Simulation summary

Crystal, Space group, Theory, Result
CuF6Nb, No. 163, HSE06, calculated least direct gap 1.95 eV; calculated band gap with spin-orbit coupling 1.92 eV
F4FeRb, No. 123, HSE06, calculated least direct gap 4.93 eV
SrFeF5, C2/c, HSE06, calculated least direct gap 4.97 eV
Cl4FSb, No. 82, HSE06, calculated least direct gap 2.83 eV; calculated band gap with spin-orbit coupling 2.79 eV; calculated least direct gap with spin-orbit coupling 2.82 eV
Cl8IrLi2Na, No. 2, HSE06, calculated least direct gap 0.61 eV
pyroxene CaGe2O6Zn, -, GW (G₀W₀@r²SCAN), calculated least direct gap 5.51 eV; quasiparticle weight at valence top 0.78; quasiparticle weight at conduction bottom 0.84; calculated band gap with spin-orbit coupling 5.34 eV; calculated least direct gap with spin-orbit coupling 5.51 eV
Cl6HgK2Np, No. 146, HSE06, calculated least direct gap 2.59 eV
Se2O3F2, P-1, HSE06, calculated least direct gap 5.30 eV; calculated band gap with spin-orbit coupling 5.13 eV
AgI6Li2Sc, No. 146, HSE06, calculated least direct gap 3.11 eV; calculated band gap with spin-orbit coupling 2.94 eV; calculated least direct gap with spin-orbit coupling 3.03 eV
ordered YOI0.5Br0.5, No. 99, HSE06, calculated least direct gap 4.77 eV; calculated band gap with spin-orbit coupling 4.41 eV; calculated least direct gap with spin-orbit coupling 4.42 eV
CeSe6Tl2U2, No. 12, HSE06, calculated least direct gap 0.40 eV
Rb2Li2NpTe4, C2/m, r²SCAN+rVV10, calculated least direct gap 1.00 eV; calculated band gap with spin-orbit coupling 0.78 eV
FrO10Sr2Ta3, No. 123, HSE06, calculated least direct gap 3.90 eV; calculated band gap with spin-orbit coupling 3.42 eV; calculated least direct gap with spin-orbit coupling 3.76 eV
Li3Fe2O6, C2/m, HSE06, calculated least direct gap 0.99 eV
CsInPo2, No. 140, HSE06, calculated least direct gap 1.78 eV; calculated band gap with spin-orbit coupling 0.73 eV; calculated least direct gap with spin-orbit coupling 1.00 eV
Cl6CuKMn, No. 5, HSE06, calculated least direct gap 2.18 eV